| formula | space group | case | theory | remark | CBM effective mass [m_0] |
|---|---|---|---|---|---|
| AuBO2 | #15 | - | PBEsol+D3(BJ) | - | 0.76 |
| Sb4SiSe7S | #160 | - | DFT (PBEsol) | doubtful | 0.21 |
| ReSeTe | P-1 | - | r2SCAN+D3(BJ) | - | 1.88 |
| Hf2SSe3 | Pmn21 | sheet, 3 layers | DFT (LDA) | - | 0.33 |
| ordered Mg0.4Zn0.6S0.6Te0.4 | #160 | - | WC | - | 0.17 |
| Li4ZnN2 | R-3m | - | DFT (LDA) | - | 0.65 |
| Rb4Al3InGa2 | Imm2 | - | DFT (r2SCAN) | doubtful: the gap is so narrow that the bands may be inverted | 0.21 |
| InAl2P2Sb | #119 | - | DFT (PBEsol) | - | 0.19 |
| AgIBr2 | #12 | - | DFT (LDA) | doubtful: the gap is so narrow that the bands may be inverted | 0.40 |
| ordered InTe0.5Se0.5 | #164 | - | r2SCAN+D3(BJ) | - | 0.10 |
| Ba2NiF6 | #164 | - | SOGGA | doubtful | 4.48 |
| Ba3AsPS8 | #156 | - | DFT (r2SCAN) | - | 0.43 |